DFT results

| compound | system | functional | remark | initial-state O 1s binding-energy shift (relative to its element's mean in the defect-free film) [eV] | initial-state O 1s binding-energy shift (relative to the same atom without the defect) [eV] |
|---|---|---|---|---|---|
| amorphous InGaZnO4 (cooled at 270 K/ps) | O atom (bonded to 1 In and 2 Ga; 3.43 Å from the defect) at an O vacancy (charge +2; the missing O was bonded to 2 In and 1 Ga; nearest metals In at 2.6 Å, In at 2.6 Å, Zn at 2.8 Å, In at 2.9 Å and Ga at 3.1 Å) | DFT (r2SCAN) | not checked against measurements; a learned potential made the glass; without the cell's charged background, about 0.2 eV higher per unit of positive charge; with the core hole its sign may differ | 0.72 | 0.44 |